DFT results

compound & symmetry & system & functional & result & observed \\
\hline
Ba2CaO3 & Immm & - & r2SCAN & average volume per atom 18.7 Å3/atom & - \\
CaZn2AlSi & - & (100) film, about 12 Å thick ({100} on the underlying tetragonal axes), with Ba for the outermost Ca & PBEsol & work function Φ 3.32 eV & - \\
tetragonal Zr$_{4}$N$_{5}$ & I4/m & - & PBEsol & electronic density of states near the Fermi level (within about 0.2 eV) 0.187 states/eV per atom; arithmetic mean of the Voigt and Reuss shear moduli 134.8 GPa; Young's modulus (Voigt–Reuss–Hill average) 335.2 GPa; elastic tensor component C$_{11}$ 389.1 GPa; elastic tensor component C$_{12}$ 75.91 GPa; elastic tensor component C$_{13}$ 148.8 GPa & - \\
orthorhombic Al$_{6}$CuRh$_{5}$ & Immm & - & SevenNet-l3i5 (machine-learned potential) & arithmetic mean of the Voigt and Reuss shear moduli 32.41 GPa; Young's modulus (Voigt–Reuss–Hill average) 91.72 GPa; Poisson's ratio (Voigt–Reuss–Hill average) 0.415; longitudinal sound speed in the polycrystalline material 5.433 km/s; aggregate shear-wave velocity V$_{S}$ 2.070 km/s; Debye characteristic temperature from elastic data 293.3 K & - \\
V2CoOs & P4/mmm & - & LDA & total magnetic moment per atom 0.51 μB per atom & - \\
α-OsP4 & P21/c & Co substituting for Os, 1 in 6 & MACE-MPA-0 (machine-learned potential) & energy of substitution 0.56 eV & - \\
tetragonal Bi$_{2}$MgO$_{6}$ & P4$_{2}$/mnm & zinc substituting for magnesium, substituted fraction x = 1/4 & HSE06 & theoretical maximum gap around the Fermi energy 1.109 eV; theoretical E$_{LUMO}$ − E$_{HOMO}$ 1.109 eV & undoped Bi2MgO6 (P42/mnm): optical gap = 1.8 eV (diffuse reflectance) \\
Hf5Al11 & P4mm & neutral Al vacancy (site 4 of 7), 32-atom cell, Hf-rich & PET-OMAD-S (machine-learned potential) & formation energy E$_{f}$ 1.04 eV & - \\